First-principles data

We ran r2SCAN+rVV10 on Rb2CuAuBr6 (space group I4/mmm) and found that its isochoric specific heat at 298 K is 0.268 J/(g K).